DFT results

compound  symmetry  system  functional  remark  result
ordered Rb$_{0.5}$K$_{1.5}$NaAs  P3m1, No. 156  -  DFT (LDA)  doubtful: the gap is so narrow that the bands may be crossed or inverted  computed energy gap 0.05 eV
WNb$_{3}$CN$_{3}$(11$\bar{2}$0) surface  P3m1, No. 156  4.4 Å thick film  r2SCAN+D3(BJ)-ATM  -  electron work function 4.00 eV
ordered Cd$_{0.5}$Zn$_{1.5}$SnO$_{4}$  R$\bar{3}$m, No. 166  neutral V$_{\mathrm{O}}$ (next to 1 Sn and 3 Zn), 28-atom supercell  DFT (r2SCAN)  -  computed largest energy gap near the Fermi level 0.672 eV; computed energy of the lowest unoccupied state relative to the highest occupied state 0.672 eV
BaSbAsO$_{6}$(11$\bar{2}$0) surface  P312, No. 149  5.1 Å thick film  r2SCAN+rVV10  -  electron affinity (EA) 4.07 eV
CaZrO3  R-3  -  rigid-ion Morse (force field)  without LO-TO splitting  highest phonon wavenumber at q = 0 (without LO–TO splitting) 760 cm-1
PdCaSeO$_{6}$  P312, No. 149  -  hybrid DFT (HSE06)  -  computed energy gap 3.56 eV
Ag5Se2S  Imm2  (100) surface, 10.9 Å film  hybrid DFT (HSE06)  -  density of states N(E) averaged over approximately E$_{F}$ ± 0.2 eV 0.362 states/eV per atom
MgNi2  Fd-3m  Co substituting for Ni, 1 in 16  AM05  doubtful: it includes the strain energy of another functional's geometry  ΔE$_{sub}$ 0.39 eV